Crystal	Space group	Case	Functional	Remark	Result
amorphous Al2O3 surface at a coverage of 7.2 OH per nm²	-	F atom (bonded to Mo, and to Al of the surface) of intact adsorbed MoF6, adsorbed at an areal density of 0.90/nm²	r2SCAN on r2SCAN+rVV10 geometries	one small patch, and a learned potential made the glass; the surface is metastable, as it has a lower form; includes a rearrangement of the slab; at best metastable, as a reacted form is lower; a bond of the surface opens	ground-state partial charge on F from Bader analysis -0.76 e; atoms-in-molecules (AIM) charge on F with the core vacancy present and its charge counted -0.03 e; increase in the adsorbate's Bader electron population with the core hole (an overestimate of the charge transfer) 0.15
low-density amorphous InGaZnO4 (5.24 g/cm³)	-	In atom (neighbours O at 2.04, 2.17, 2.20 and 2.42 Å; H at 1.79 Å; nearest metal Zn at 3.03 Å; 1.79 Å from the defect) at interstitial H (charge -1; as H on metal; nearest metals In at 1.8 Å, In at 2.8 Å, Ga at 3.0 Å, Zn at 3.2 Å and In at 3.3 Å)	LAK on r2SCAN geometries	such values missed their lab check, which had only other elements; a learned potential made the glass; usually not the lowest form at this charge; includes a lasting rearrangement of the glass	C_Q (e²qQ/h) of ¹¹⁵In -439 MHz; asymmetry parameter η of the electric field gradient tensor 0.25
adsorbate-free Si(100) with buckled Si-Si dimers in a p(2×2) arrangement	-	C atom (in C2F3O2; bonded to 3 F and C) of reacted CF3COOH (split into C2F3O2 (on Si) and H (on Si)), adsorbed at an areal density of 0.85/nm²	r2SCAN on r2SCAN+rVV10 geometries	other products may be lower	ground-state partial charge on C from Bader analysis 1.86 e
Cu	Fm-3m	Zn on Cu's site at the top of the slip by 1/2[1-10] on (110)	DFT (r2SCAN)	-	net atomic charge of Zn from Bader analysis, site nearest the fault plane 0.22 e; d_min(Zn–X) at the site nearest the fault plane, X = any neighboring atom 2.345 Å; QTAIM charge of Zn at a site remote from the fault 0.24 e; shortest interatomic distance to Zn at a site far from the fault 2.543 Å; ΔV_rel at a site remote from the fault plane 1.8 Å^3
Me-amd* + CH3OH* → HMe-amd* + CH3O* on the Ru(10-11) surface	-	HMe-amd: N,N'-dimethylacetamidine, Me-amd: N,N'-dimethylacetamidinate	RPBE//rev-vdW-DF2	not checked against measurements	reaction energy at infinite separation of the adsorbed species -0.32 eV
potassium–tin neutral-atom pair in isolation	-	lowest electronic state found, classical scattering, repulsive part of the potential, vs. center-of-mass energy	scalar-relativistic MP2	not checked against measurements	σMT(E = 100 eV) 4.69 Å²; σMT(E = 300 eV) 2.73 Å²; σMT(E = 1000 eV) 1.41 Å²; σMT(E = 3000 eV) 0.693 Å²
single Ir adatom on the Ir_0.75Al_0.25 surface alloy on Ir(111) (alloyed in the top layer only)	-	-	r2SCAN+rVV10	this method missed its lab check on metal adatoms; the added element's arrangement is assumed	atomic adsorption energy with respect to the isolated atom (negative means binding) -5.734 eV
elementary step CH3NH2* + * → CH3* + NH2* on tetragonal MoSi2(112) with Si termination	-	-	r2SCAN+rVV10//rev-vdW-DF2	not checked against measurements	reaction energy at infinite separation of the adsorbed species -1.30 eV